a free-standing (001) film of 3 cation layers cut from monoclinic (P21/c) Hf0.5Zr0.5O2, Hf and Zr in alternate planes, bare by HSE06 on r²SCAN+rVV10 geometries (remark: not checked against measurements) => bulk energy of the parent phase with respect to monoclinic P21/c bulk 0.1 meV per cation
slab model of the orthorhombic Pca21 HfO2 (111) surface (free-standing, 8 cation layers), polar axis ∥ c, adsorbate-free by r²SCAN on r²SCAN+rVV10 geometries (remark: not checked against measurements) => bulk energy of the parent phase with respect to monoclinic P21/c bulk 61.7 meV per cation, difference in vacuum energy level, positively poled face minus negatively poled face -3.68 eV
slab model of the orthorhombic Pca21 ZrO2 (111) surface (free-standing, 5 cation layers), top and bottom surfaces each losing 2 O per 46 Å² cell and gaining 2 F per O lost, polar direction c by PBEsol on r²SCAN+rVV10 geometries (remark: not checked against measurements) => bulk energy of the parent phase with respect to monoclinic P21/c bulk 52.3 meV per cation